Relaxed structures from a DFT study of the gas-phase abstraction Ta(CH3)3Cl2 + SiCl3 → Ta(CH3)3Cl + SiCl4

They can include metastable forms and fragments. Learned potentials proposed many of the starting structures.

An intermediate (3 C, 5 Cl, 9 H, 1 Si and 1 Ta atoms, doublet), relaxed in ωB97X-D3(BJ):
19
pbc="F F F"
Ta 0.142 -0.247 0.561
C 2.189 0.033 1.11
H 2.442 1.106 1.152
H 2.85 -0.434 0.359
H 2.39 -0.422 2.094
C -0.88 1.587 1.084
H -0.78 2.481 0.457
H -1.931 1.472 1.385
H -0.287 1.763 2.01
C 0.137 -1.956 -0.768
H -0.797 -2.521 -0.881
H 0.609 -1.837 -1.752
H 0.824 -2.569 -0.143
Cl 0.95 1.074 -1.493
Cl -0.619 -1.405 2.386
Cl -1.193 -0.475 -3.405
Si -1.25 0.489 -1.614
Cl -2.007 2.343 -1.975
Cl -2.787 -0.482 -0.567

An intermediate (3 C, 5 Cl, 9 H, 1 Si and 1 Ta atoms, doublet), relaxed in ωB97X-D3(BJ):
19
pbc="F F F"
Ta 0.256 -0.04 0.573
C 2.252 0.719 0.672
H 2.277 1.783 0.379
H 2.91 0.17 -0.023
H 2.65 0.621 1.695
C -1.043 1.684 0.726
H -1.114 2.372 -0.127
H -2.046 1.517 1.14
H -0.439 2.19 1.511
C 0.428 -2.056 -0.197
H 0.683 -2.2 -1.254
H 1.332 -2.311 0.4
H -0.362 -2.765 0.085
Cl 0.55 0.683 -1.876
Cl -0.043 -0.698 2.748
Cl -1.47 -1.665 -2.895
Si -1.499 -0.232 -1.451
Cl -2.636 1.296 -2.169
Cl -2.685 -1.069 0.063
